Simulation summary

crystal & case & method & remark & result \\
\hline
the reaction RuCp(CO)2* → Ru(CO)2* + (Cp)* on Ru(10-11) & - & harmonic transition-state theory on optB88-vdW//rev-vdW-DF2 & the same calculation in rev-vdW-DF2 missed its lab check on barriers; a much lower path may exist; DFT didn't follow the whole path & log10 of the forward rate constant in s⁻¹ (200 °C) -1.0; log10 of the forward rate constant in s⁻¹ (300 °C) 1.5; log10 of the forward rate constant in s⁻¹ (400 °C) 3.2; log10 of the backward rate constant in s⁻¹ (300 °C, per site at unit coverages) -2.3 \\
reaction Ti(CH3CH(CH3)O)4* → Ti(CH3CH(CH3)O)3(CH3C(CH3)O)* + H* on Si-terminated C54-TiSi2(111) precovered with 17.6 Ti per nm² & 1.82 nm² cell & harmonic transition-state theory on optB88-vdW//rev-vdW-DF2 & the same calculation in rev-vdW-DF2 missed its lab check on clean surfaces' barriers; an adsorbed state may be short-lived; the surface itself rearranges; only an estimate, as no saddle converged; may be too fast, as any rise to the separated fragments isn't counted & log10 of the forward rate constant in s⁻¹ (200 °C) 8.9; log10 of the forward rate constant in s⁻¹ (300 °C) 9.5; log10 of the forward rate constant in s⁻¹ (400 °C) 9.9 \\
the reaction CHOH* → COH* + H* on Al/Cu-terminated η2-CuAl(001) (axes b < c < a) & - & harmonic transition-state theory on optB88-vdW//rev-vdW-DF2 & the same calculation in rev-vdW-DF2 missed its lab check on barriers & log10 of the forward rate constant in s⁻¹ (200 °C) -1.8; log10 of the forward rate constant in s⁻¹ (300 °C) 0.9; log10 of the forward rate constant in s⁻¹ (400 °C) 2.8; log10 of the backward rate constant in s⁻¹ (300 °C, per site at unit coverages) 7.7 \\
reaction Al(N(CH3)2)3* → Al(N(CH3)2)2* + N(CH3)2* on Al-terminated RuAl(100) precovered with 1.9 tmm per nm² & 1.61 nm² cell, tmm: trimethylenemethane & harmonic transition-state theory on r2SCAN+rVV10//rev-vdW-DF2 & the same calculation in rev-vdW-DF2 missed its lab check on clean surfaces' barriers; may be too fast, as any rise to the separated fragments isn't counted & log10 of the forward rate constant in s⁻¹ (200 °C) 4.4; log10 of the forward rate constant in s⁻¹ (300 °C) 5.9; log10 of the forward rate constant in s⁻¹ (400 °C) 6.9; log10 of the reaction probability per collision from the gas (300 °C, if the layer doesn't block it) 0.0 \\
dissociation of adsorbed AlH(CH3)2 into adsorbed AlH(CH3) and CH3 on the Al-terminated Al3Ta(110) surface precovered with 17.2 aluminum atoms per nm² & 1.4 nm² cell & harmonic transition-state theory on optB88-vdW//rev-vdW-DF2 & the same calculation in rev-vdW-DF2 missed its lab check on clean surfaces' barriers; the barrier may be too high, as the path starts above the reactants' lowest state & log10 of the forward rate constant in s⁻¹ (200 °C) 7.2; log10 of the forward rate constant in s⁻¹ (300 °C) 8.0; log10 of the forward rate constant in s⁻¹ (400 °C) 8.6; log10 of the reaction probability per collision from the gas (300 °C) 0.0 \\
reaction Hf(N(CH3)2)4* → Hf(N(CH3)2)3* + N(CH3)2* on Si-terminated HfSi(210) (axes b < c < a) & - & harmonic transition-state theory on RPBE//rev-vdW-DF2 & the reactant is unbound in this method, so this means little & log10 of the forward rate constant in s⁻¹ (200 °C) 10.5; log10 of the forward rate constant in s⁻¹ (300 °C) 11.0; log10 of the forward rate constant in s⁻¹ (400 °C) 11.3 \\
reaction Al(C2H5)(acac)* → Al(acac)* + C2H5* on Al-terminated Ni2Al3(10-11) & acac: acetylacetonate & harmonic transition-state theory on r2SCAN+rVV10//rev-vdW-DF2 & the same calculation in rev-vdW-DF2 missed its lab check on barriers; the saddle has no imaginary mode on a rigid slab & log10 of the forward rate constant in s⁻¹ (200 °C) 4.2; log10 of the forward rate constant in s⁻¹ (300 °C) 5.5; log10 of the forward rate constant in s⁻¹ (400 °C) 6.4; log10 of the backward rate constant in s⁻¹ (300 °C, per site at unit coverages) 8.8 \\
formation of CH2CH2OH* and H* from CH3CH2OH* on the Rh(111) slab with Cp preadsorbed at a surface density of 1.9 nm⁻² & 1.57 nm² cell & harmonic transition-state theory on optB88-vdW//rev-vdW-DF2 & the same calculation in rev-vdW-DF2 missed its lab check on clean surfaces' barriers & log10 of the forward rate constant in s⁻¹ (200 °C) 4.9; log10 of the forward rate constant in s⁻¹ (300 °C) 6.1; log10 of the forward rate constant in s⁻¹ (400 °C) 7.1; log10 of the backward rate constant in s⁻¹ (300 °C, per site at unit coverages) 6.9 \\
surface reaction of adsorbed Si2H6 with adsorbed Br, giving adsorbed SiH3SiH2 and HBr, on the mixed Sc/Si-terminated (010) face of ScSi with axes ordered c < a < b & - & harmonic transition-state theory on r2SCAN+rVV10//rev-vdW-DF2 & the same calculation in rev-vdW-DF2 missed its lab check on barriers; no saddle, and the path may rise further & log10 of the forward rate constant in s⁻¹ (200 °C, per site at unit coverages) -19.7; log10 of the forward rate constant in s⁻¹ (300 °C, per site at unit coverages) -13.6; log10 of the forward rate constant in s⁻¹ (400 °C, per site at unit coverages) -9.4; log10 of the backward rate constant in s⁻¹ (300 °C, per site at unit coverages) 7.1 \\
surface step MoCl4* + H* ⟶ MoCl3* + HCl* on Mo5Si3(110) terminated by Si & - & harmonic transition-state theory on rev-vdW-DF2 & this method missed its lab check on barriers; a bond is so stretched that an adsorbate may be little more than its pieces; the barrier may be far too high, as the path may not begin at the reactant's lowest pose; the path may not begin at the reactant's pose; only an estimate, as no saddle converged; further bonds break past the saddle & log10 of the forward rate constant in s⁻¹ (200 °C, per site at unit coverages) -7.8; log10 of the forward rate constant in s⁻¹ (300 °C, per site at unit coverages) -4.0; log10 of the forward rate constant in s⁻¹ (400 °C, per site at unit coverages) -1.4 \\
reaction Ti(N(CH3)2)2Cl2* → Ti(N(CH3)2)Cl2* + N(CH3)2* on Al-terminated γ-TiAl(110) precovered with 3.7 N(CH3)2 per nm² & 1.37 nm² cell & harmonic transition-state theory on r2SCAN+rVV10//rev-vdW-DF2 & the same calculation in rev-vdW-DF2 missed its lab check on clean surfaces' barriers; the layer rearranges into a higher form than its reference, and a lower one may exist; the slab's lower magnetic state isn't used; may be too fast, as any rise to the separated fragments isn't counted & log10 of the forward rate constant in s⁻¹ (200 °C) -17.3; log10 of the forward rate constant in s⁻¹ (300 °C) -13.0; log10 of the forward rate constant in s⁻¹ (400 °C) -10.0; log10 of the reaction probability per collision from the gas (300 °C, if the layer doesn't block it) -25.6 \\
*Al(CH3)3Cl → *Al(CH3)3 + *Cl on NiAl(100) (Al-terminated) & - & harmonic transition-state theory on rev-vdW-DF2 & this method missed its lab check on barriers; a bond is so stretched that an adsorbate may be little more than its pieces & log10 of the forward rate constant in s⁻¹ (200 °C) 12.3; log10 of the forward rate constant in s⁻¹ (300 °C) 12.3; log10 of the forward rate constant in s⁻¹ (400 °C) 12.3 \\
decomposition of SiHCl2* into SiCl2* and H* over Ni/Si-terminated NiSi(010) (lattice constants ordered b < a < c) & - & harmonic transition-state theory on rev-vdW-DF2 & this method missed its lab check on barriers & log10 of the forward rate constant in s⁻¹ (200 °C) 9.1; log10 of the forward rate constant in s⁻¹ (300 °C) 9.9; log10 of the forward rate constant in s⁻¹ (400 °C) 10.4; log10 of the backward rate constant in s⁻¹ (300 °C, per site at unit coverages) 4.3 \\
surface reaction AlH3F* + ZrF3* → ZrHF3* + AlH2F* on Al-terminated D0_23-ZrAl3(110) & - & harmonic transition-state theory on optB88-vdW//rev-vdW-DF2 & the same calculation in rev-vdW-DF2 missed its lab check on barriers & log10 of the forward rate constant in s⁻¹ (200 °C, per site at unit coverages) 10.3; log10 of the forward rate constant in s⁻¹ (300 °C, per site at unit coverages) 10.8; log10 of the forward rate constant in s⁻¹ (400 °C, per site at unit coverages) 11.2; log10 of the backward rate constant in s⁻¹ (300 °C, per site at unit coverages) 4.1 \\
reaction Hf(N(CH3)2)(NH2)(Cp)* → Hf(N(CH3)2)(Cp)* + NH2* on Hf/N-terminated HfN(100) & - & harmonic transition-state theory on r2SCAN+rVV10//rev-vdW-DF2 & the same calculation in rev-vdW-DF2 missed its lab check on barriers & log10 of the forward rate constant in s⁻¹ (200 °C) 1.5; log10 of the forward rate constant in s⁻¹ (300 °C) 3.6; log10 of the forward rate constant in s⁻¹ (400 °C) 5.1; log10 of the backward rate constant in s⁻¹ (300 °C, per site at unit coverages) 7.1 \\
bond scission SiH3CH3* → SiH2CH3* + H* on Ru/Si-terminated CsCl-structure RuSi(110) bearing 6.2 coadsorbed CO per nm² & 0.97 nm² cell & harmonic transition-state theory on rev-vdW-DF2 & this method missed its lab check on clean surfaces' barriers; it may split as it lands & log10 of the forward rate constant in s⁻¹ (200 °C) 6.4; log10 of the forward rate constant in s⁻¹ (300 °C) 7.6; log10 of the forward rate constant in s⁻¹ (400 °C) 8.4 \\
the reaction Al(C2H5)2(Cp)* → Al(C2H5)2* + (Cp)* on Al-terminated θ-CuAl2(001) & - & harmonic transition-state theory on rev-vdW-DF2 & this method missed its lab check on barriers; an adsorbate's ring lies on the surface, and has nearly left its metal & log10 of the forward rate constant in s⁻¹ (200 °C) 10.7; log10 of the forward rate constant in s⁻¹ (300 °C) 11.1; log10 of the forward rate constant in s⁻¹ (400 °C) 11.5 \\
SiHOC(CH3)(CHC(CH3)(O))* → acac* + SiH* on Co/Si-terminated CoSi2(110) & acac: acetylacetonate & harmonic transition-state theory on r2SCAN+rVV10//rev-vdW-DF2 & the same calculation in rev-vdW-DF2 missed its lab check on barriers; the surface itself rearranges; only an estimate, as no saddle converged & log10 of the forward rate constant in s⁻¹ (200 °C) 7.0; log10 of the forward rate constant in s⁻¹ (300 °C) 7.9; log10 of the forward rate constant in s⁻¹ (400 °C) 8.6; log10 of the backward rate constant in s⁻¹ (300 °C, per site at unit coverages) 4.7 \\
reaction Si2H6* → 2 SiH3* on Co/Si-terminated CoSi(100) precovered with 13.7 Si per nm² & 1.17 nm² cell & harmonic transition-state theory on optB88-vdW//rev-vdW-DF2 & the same calculation in rev-vdW-DF2 missed its lab check on clean surfaces' barriers & log10 of the forward rate constant in s⁻¹ (200 °C) 0.7; log10 of the forward rate constant in s⁻¹ (300 °C) 2.6; log10 of the forward rate constant in s⁻¹ (400 °C) 3.9; log10 of the backward rate constant in s⁻¹ (300 °C, per site at unit coverages) -8.4; log10 of the reaction probability per collision from the gas (300 °C) -8.6 \\
Mo(CO)6* → Mo(CO)5* + CO* on Mo(321) precovered with 10.8 H atoms/nm² & 1.67 nm² cell & harmonic transition-state theory on rev-vdW-DF2 & this method missed its lab check on clean surfaces' barriers; it may split as it lands; the saddle has no imaginary mode on a rigid slab; may be too fast, as any rise to the separated fragments isn't counted & log10 of the forward rate constant in s⁻¹ (200 °C) 11.8; log10 of the forward rate constant in s⁻¹ (300 °C) 11.9; log10 of the forward rate constant in s⁻¹ (400 °C) 12.0 \\
the reaction WCl5* + Si* → WCl4* + SiCl* on Si-terminated tetragonal WSi2(112) precovered with 14.5 Si per nm² & 1.24 nm² cell & harmonic transition-state theory on rev-vdW-DF2 & this method missed its lab check on clean surfaces' barriers; the barrier may be too high, as the path starts above the reactants' lowest state; the surface itself rearranges; the search may have missed a lower arrangement of the layer; the path may rise further; only an estimate, as no saddle converged; further bonds break past the saddle & log10 of the forward rate constant in s⁻¹ (200 °C, per site at unit coverages) -5.2; log10 of the forward rate constant in s⁻¹ (300 °C, per site at unit coverages) -2.1; log10 of the forward rate constant in s⁻¹ (400 °C, per site at unit coverages) 0.1 \\
reaction Ir(cod)(Cp)* + O* → Ir(cyclo[CCHCHCHCH])(cod)* + OH* on Ir(211) precovered with 7.7 O per nm² & 1.82 nm² cell, cod: 1,5-cyclooctadiene & harmonic transition-state theory on rev-vdW-DF2 & this method missed its lab check on clean surfaces' barriers; the barrier may be too low, as DFT didn't follow the whole path; may be too fast, as any rise to the separated fragments isn't counted & log10 of the forward rate constant in s⁻¹ (200 °C, per site at unit coverages) 6.5; log10 of the forward rate constant in s⁻¹ (300 °C, per site at unit coverages) 7.6; log10 of the forward rate constant in s⁻¹ (400 °C, per site at unit coverages) 8.4 \\
elementary step Ta(NH3)I5(ad) → TaI5(ad) + NH3(ad) on ε-TaN(10-11) terminated by N atoms & - & harmonic transition-state theory on optB88-vdW//rev-vdW-DF2 & the same calculation in rev-vdW-DF2 missed its lab check on barriers; the path may rise further; only an estimate, as no saddle converged; a reactant or product has no intact minimum; further bonds break past the saddle & log10 of the forward rate constant in s⁻¹ (200 °C) 12.5; log10 of the forward rate constant in s⁻¹ (300 °C) 12.6; log10 of the forward rate constant in s⁻¹ (400 °C) 12.7 \\
Si2H6* → 2 SiH3* reaction on silicon-terminated NbSi2(10-12) carrying a 7.8 nm⁻² CH3O precoverage & 1.53 nm² cell & harmonic transition-state theory on optB88-vdW//rev-vdW-DF2 & the same calculation in rev-vdW-DF2 missed its lab check on clean surfaces' barriers; the surface itself rearranges; an adsorbed state may be short-lived; it may split as it lands; the barrier may be too low, as DFT didn't follow the whole path & log10 of the forward rate constant in s⁻¹ (200 °C) -19.3; log10 of the forward rate constant in s⁻¹ (300 °C) -14.1; log10 of the forward rate constant in s⁻¹ (400 °C) -10.4 \\